Calculated properties

Ba5CaN2Sb2 (I4/mmm, #139) / PBE / ρ_calc 5.186 g/cm³ / average nearest-neighbor distance ⟨dNN⟩ 2.882 angstrom / a-axis lattice constant 7.827 angstrom / c lattice constant 10.43 angstrom / average distance d_avg from Ca to the 2 nearest atoms 2.455 angstrom / average distance d_avg from Ba to the 2 nearest atoms 2.770 angstrom